Crystal & Space group & System & Functional & Result & expt. \\
\hline
Cu$_{11}$GeS$_{15}$Zn$_3$ & P31m, trigonal & (10$\bar{1}$0)-oriented surface & r2SCAN & surface energy 0.48 J m-2 & - \\
Ba$_3$Nb$_4$O$_{12}$ & Im$\bar{3}$m, cubic & - & r2SCAN & volume 14.0 Å3/atom & - \\
CoN$_2$Ti & C2/m, monoclinic & - & r2SCAN & formation enthalpy -0.86 eV per atom & - \\
Ag$_2$GeMgTe$_4$ & Pmn2$_1$, orthorhombic & - & r2SCAN & formation enthalpy -0.33 eV per atom & - \\
Fe$_7$O$_{12}$Ta & P1, triclinic & - & r2SCAN & bulk modulus K 191 GPa & - \\
Cu$_2$LiO$_3$ & C2/m, monoclinic & - & r2SCAN & formation enthalpy -1.08 eV per atom & - \\
magnesium polonide & P6$_3$/mmc, hexagonal & - & r²SCAN+rVV10 & density ρ 6.81 g/cm³; energy above the lowest-energy combination of other phases 22 meV atom⁻¹; atomization energy per atom 2.84 eV per atom & MgPo (NiAs type, P63/mmc): density = 6.7 g/cm³ (calculated from lattice parameters) \\
sodium monoxide & Fm$\bar{3}$m, cubic & temperature: 300, grain: 20, mass of: Na, mass: 6.9 & Boltzmann equation in the hybrid HSE06, with Na's mass set to 6.9 & average lattice thermal conductivity at 300 K for a grain size of 20 nm (BTE, HSE06, atomic mass of one element changed) 6.69 W m⁻¹ K⁻¹ & - \\
indium(II) oxide & I4/mmm, tetragonal & - & r2SCAN & density ρ 5.97 g/cm³; energy above the lowest-energy combination of other phases -5 meV atom⁻¹; atomization energy per atom 4.17 eV per atom & - \\
N$_5$Sm$_4$Ta & C2/m, monoclinic & (101)-oriented surface & r2SCAN & E$_{vac}$ − E$_F$ 1.72 eV & - \\
HgTe$_8$Zn$_7$ & F$\bar{4}$3m, cubic & (110)-oriented surface & r2SCAN & surface energy 0.28 J m-2 & - \\
tristrontium tellurate & P$\bar{1}$, triclinic & - & HSE06 & magnetic moment per atom 0.00 μ_B/atom & - \\